DFT results

- perovskite modification of CaTiO3, (110) film at +2% biaxial strain, space group Pna21, pseudocubic axes a ≤ b, single domain at 0 K and fixed strain: DFT-LDA (remark: the same calculation in r2SCAN+rVV10 missed its lab check; the cell is polar, so this may be a frozen ferroelectric's response; r2SCAN+rVV10 overestimates undoped CaTiO3's permittivity) avg. static dielectric constant κ 137, static dielectric constant perpendicular to the film 154, static dielectric constant ε_0 in the a direction 152, b-axis static dielectric constant 152, static dielectric constant along c 105
- polar orthorhombic HfO2 (space group 29) with a cation-site C fraction of 3.12%, stress-free, one quasi-random Hf31CO64 cell: r²SCAN+rVV10 one third of the trace of the static dielectric tensor at fixed strain 20.2, ε_aa(0) at fixed strain, a being the long axis 18.4, constant-strain static dielectric constant, b-axis component 21.0, κ along the polar axis c (static, fixed strain) 21.3
- anatase TiO2 with 1 Be for Ti and 1 O vacancy in 12 formula units, lowest arrangement found, stress-free, space group Cm, the ideal anatase cell's axes a ≤ b, single domain at 0 K and fixed strain: DFT-LDA (remark: the same calculation in r2SCAN+rVV10 missed its lab check) avg. static dielectric constant κ 31.6, static dielectric constant ε_0 in the a direction 38.3, b-axis static dielectric constant 33.5, static dielectric constant along c 23.0
- polar orthorhombic Hf0.5Zr0.5O2 (space group 29) with cation-site Sr at 3.12% and compensating O vacancies on 1.56% of the O sublattice, (111) film at -1% biaxial strain, one quasi-random Zr16Hf15SrO63 cell: r²SCAN+rVV10 (remark: not checked against measurements) one third of the trace of the static dielectric tensor at fixed strain 22.5, ε_⊥ (static, normal to the film plane, fixed strain) 23.4, tr(ε_∞)/3 4.85, ε_aa(0) at fixed strain, a being the long axis 19.7, constant-strain static dielectric constant, b-axis component 23.5, κ along the polar axis c (static, fixed strain) 24.3
- P21/c monoclinic HfO2 with cation-site La (6.25%) and anion-site F (3.12%), stress-free, one quasi-random Hf30La2O62F2 cell: r²SCAN+rVV10 one third of the trace of the static dielectric tensor at fixed strain 18.1, smallest principal component of the clamped static dielectric tensor 15.1, intermediate principal static dielectric constant at constant strain 18.6, largest principal static ε_r at constant strain 20.5
- polar orthorhombic ZrO2 (space group 29) with a cation-site Ti fraction of 6.25%, (001) film at -3% biaxial strain, one quasi-random Zr30Ti2O64 cell: DFT-LDA (remark: not checked against measurements) one third of the trace of the static dielectric tensor at fixed strain 24.0, ε_⊥ (static, normal to the film plane, fixed strain) 26.1, tr(ε_∞)/3 5.66, ε_aa(0) at fixed strain, a being the long axis 20.7, constant-strain static dielectric constant, b-axis component 25.3, κ along the polar axis c (static, fixed strain) 26.1
- Sr3Ti2O7 (Ruddlesden-Popper), (001) film at +3% biaxial strain, space group Cmc21, the ideal Ruddlesden-Popper cell's axes a ≤ b, single domain at 0 K and fixed strain: DFT-LDA (remark: the same calculation in r2SCAN+rVV10 missed its lab check; the cell is polar, so this may be a frozen ferroelectric's response) avg. static dielectric constant κ 47.2, static dielectric constant perpendicular to the film 20.9, static dielectric constant ε_0 in the a direction 60.3, b-axis static dielectric constant 60.3, static dielectric constant along c 20.9
- tetragonal (P42/nmc) ZrO2:Be with Be at a cation-site fraction of 6.25% and compensating V_O at an O-site fraction of 3.12%, stress-free, one quasi-random Zr30Be2O62 cell: HSE06 hybrid DFT (remark: the same calculation in r2SCAN+rVV10 missed its lab check; the tetragonal cell is distorted, and is tetragonal only on average) one third of the trace of the static dielectric tensor at fixed strain 29.8, smallest principal component of the clamped static dielectric tensor 20.2, intermediate principal static dielectric constant at constant strain 27.1, largest principal static ε_r at constant strain 42.2
- polar orthorhombic (Pca21) ZrO2 with Bi on 12.5% of the cation sites and compensating vacancies on 3.12% of the O sites, stress-free, one quasi-random Zr28Bi4O62 cell: DFT-LDA one third of the trace of the static dielectric tensor at fixed strain 27.6, ε_aa(0) at fixed strain, a being the long axis 23.4, constant-strain static dielectric constant, b-axis component 28.3, κ along the polar axis c (static, fixed strain) 30.9
- polar orthorhombic Hf0.5Zr0.5O2 (space group 29) with cation-site Y at 6.25% and compensating O vacancies on 1.56% of the O sublattice, (111) film at +2% biaxial strain, one quasi-random Hf15Zr15Y2O63 cell: r2SCAN meta-GGA (remark: not checked against measurements) one third of the trace of the static dielectric tensor at fixed strain 27.3, ε_⊥ (static, normal to the film plane, fixed strain) 25.7, tr(ε_∞)/3 4.78, ε_aa(0) at fixed strain, a being the long axis 21.6, constant-strain static dielectric constant, b-axis component 28.7, κ along the polar axis c (static, fixed strain) 31.7
- polar orthorhombic (Pca21) Hf0.5Zr0.5O2 with In on 3.12% of the cation sites and Ta on 3.12% of the cation sites, stress-free, one quasi-random Hf15Zr15InTaO64 cell: DFT-LDA one third of the trace of the static dielectric tensor at fixed strain 22.9, ε_aa(0) at fixed strain, a being the long axis 20.3, constant-strain static dielectric constant, b-axis component 25.2, κ along the polar axis c (static, fixed strain) 23.1
- tetragonal (P42/nmc) ZrO2:Fe with Fe at a cation-site fraction of 12.5% and compensating V_O at an O-site fraction of 3.12%, stress-free, one quasi-random Zr28Fe4O62 cell: r²SCAN+rVV10 (remark: this method missed its lab check; the tetragonal cell is distorted, and is tetragonal only on average) one third of the trace of the static dielectric tensor at fixed strain 28.8, smallest principal component of the clamped static dielectric tensor 24.2, intermediate principal static dielectric constant at constant strain 29.7, largest principal static ε_r at constant strain 32.7
- t-phase Hf0.5Zr0.5O2 (P42/nmc) doped with 12.5% Al (cation-site basis) and 6.25% F (anion-site basis), stress-free, one quasi-random Hf14Zr14Al4O60F4 cell: HSE06 hybrid DFT (remark: the same calculation in r2SCAN+rVV10 missed its lab check; the tetragonal cell is distorted, and is tetragonal only on average) one third of the trace of the static dielectric tensor at fixed strain 30.9, smallest principal component of the clamped static dielectric tensor 18.1, intermediate principal static dielectric constant at constant strain 30.3, largest principal static ε_r at constant strain 44.4
- tetragonal (P42/nmc) Hf0.5Zr0.5O2:Ba with Ba at a cation-site fraction of 3.12% and compensating V_O at an O-site fraction of 1.56%, clamped to the polar phase's (111) plane at +3% biaxial strain, in its own lowest orientation, one quasi-random Zr16Hf15BaO63 cell: DFT (PBEsol) (remark: the same calculation in r2SCAN+rVV10 missed its lab check; the tetragonal cell is distorted, and is tetragonal only on average) one third of the trace of the static dielectric tensor at fixed strain 31.2, static ε^S_33 in the film frame, fourfold axis at ~55° to the film normal 25.9, smallest principal component of the clamped static dielectric tensor 25.6, intermediate principal static dielectric constant at constant strain 28.3, largest principal static ε_r at constant strain 39.8
- tetragonal HfO2:Ti (P42/nmc, Ti at 6.25% of cations), clamped to the polar phase's (111) plane at -2% biaxial strain, in its own lowest orientation, one quasi-random Hf30Ti2O64 cell: r²SCAN+rVV10 (remark: this method missed its lab check; the tetragonal cell is distorted, and is tetragonal only on average) one third of the trace of the static dielectric tensor at fixed strain 23.4, static ε^S_33 in the film frame, fourfold axis at ~55° to the film normal 17.6, smallest principal component of the clamped static dielectric tensor 15.9, intermediate principal static dielectric constant at constant strain 20.6, largest principal static ε_r at constant strain 33.6
- polar orthorhombic (Pca21) Hf0.5Zr0.5O2 with Y on 12.5% of the cation sites and Nb on 12.5% of the cation sites, stress-free, one quasi-random Hf12Zr12Y4Nb4O64 cell: r²SCAN+rVV10 one third of the trace of the static dielectric tensor at fixed strain 25.4, ε_aa(0) at fixed strain, a being the long axis 21.8, constant-strain static dielectric constant, b-axis component 27.4, κ along the polar axis c (static, fixed strain) 27.0
- polar orthorhombic ZrO2 (space group 29) with cation-site Sr at 3.12% and compensating O vacancies on 1.56% of the O sublattice, (111) film at +2% biaxial strain, one quasi-random Zr31SrO63 cell: r2SCAN meta-GGA (remark: not checked against measurements) one third of the trace of the static dielectric tensor at fixed strain 29.0, ε_⊥ (static, normal to the film plane, fixed strain) 28.1, tr(ε_∞)/3 4.95, ε_aa(0) at fixed strain, a being the long axis 23.3, constant-strain static dielectric constant, b-axis component 30.8, κ along the polar axis c (static, fixed strain) 33.0
- monoclinic (P21/c) HfO2 with Ca on 3.12% of the cation sites and compensating vacancies on 1.56% of the O sites, clamped to the polar phase's (001) plane at 0% biaxial strain, in its own lowest orientation, one quasi-random Hf31CaO63 cell: r²SCAN+rVV10 (remark: not checked against measurements) one third of the trace of the static dielectric tensor at fixed strain 17.1, clamped static out-of-plane κ for the long axis along the film normal and the 2-fold axis in the film plane 14.6, tr(ε_∞)/3 4.54, smallest principal component of the clamped static dielectric tensor 14.2, intermediate principal static dielectric constant at constant strain 18.3, largest principal static ε_r at constant strain 18.7
- tetragonal (P42/nmc) Hf0.5Zr0.5O2 with Ce on 6.25% of the cation sites, clamped to the polar phase's (111) plane at 0% biaxial strain, in its own lowest orientation, one quasi-random Hf15Zr15Ce2O64 cell: DFT-LDA (remark: the same calculation in r2SCAN+rVV10 missed its lab check; functionals disagree widely) one third of the trace of the static dielectric tensor at fixed strain 46.1, static ε^S_33 in the film frame, fourfold axis at ~55° to the film normal 46.5, smallest principal component of the clamped static dielectric tensor 20.8, intermediate principal static dielectric constant at constant strain 53.9, largest principal static ε_r at constant strain 63.5
- polar orthorhombic Hf0.5Zr0.5O2 (space group 29) with cation-site Ca at 3.12% and compensating O vacancies on 1.56% of the O sublattice, stress-free, one quasi-random Zr16Hf15CaO63 cell: r2SCAN meta-GGA one third of the trace of the static dielectric tensor at fixed strain 23.8, ε_aa(0) at fixed strain, a being the long axis 20.5, constant-strain static dielectric constant, b-axis component 25.2, κ along the polar axis c (static, fixed strain) 25.5
- polar orthorhombic Hf0.5Zr0.5O2 (space group 29) with cation-site Ca at 9.38% and compensating O vacancies on 4.69% of the O sublattice, stress-free, one quasi-random Zr15Hf14Ca3O61 cell: r²SCAN+rVV10 (remark: a more distorted form of the stress-free polar phase is lower; linear only in small fields) one third of the trace of the static dielectric tensor at fixed strain 28.8, ε_aa(0) at fixed strain, a being the long axis 20.8, constant-strain static dielectric constant, b-axis component 24.1, κ along the polar axis c (static, fixed strain) 41.6
- polar orthorhombic (Pca21) HfO2 with Sc on 6.25% of the cation sites, compensating vacancies on 1.56% of the O sites and uncompensated vacancies on 3.12% of the O sites, stress-free, one quasi-random Hf30Sc2O61 cell: DFT-LDA (remark: not checked against measurements) one third of the trace of the static dielectric tensor at fixed strain 21.5, tr(ε_∞)/3 5.61, ε_aa(0) at fixed strain, a being the long axis 19.2, constant-strain static dielectric constant, b-axis component 23.0, κ along the polar axis c (static, fixed strain) 22.2
- monoclinic (P21/c) Hf0.5Zr0.5O2, clamped to the polar phase's (001) plane at +3% biaxial strain, in its own lowest orientation, one quasi-random Hf16Zr16O64 cell: DFT (PBEsol) (remark: not checked against measurements) one third of the trace of the static dielectric tensor at fixed strain 19.8, static permittivity normal to the film at fixed strain, with its long axis in the film's plane and its twofold axis in the film's plane 22.0, tr(ε_∞)/3 5.11, smallest principal component of the clamped static dielectric tensor 16.7, intermediate principal static dielectric constant at constant strain 20.4, largest principal static ε_r at constant strain 22.1
- monoclinic HfO2 (P21/c) alloyed with Zr at 25% of the metal sites, stress-free, one quasi-random Hf24Zr8O64 cell: r2SCAN meta-GGA one third of the trace of the static dielectric tensor at fixed strain 18.2, smallest principal component of the clamped static dielectric tensor 15.0, intermediate principal static dielectric constant at constant strain 18.9, largest principal static ε_r at constant strain 20.8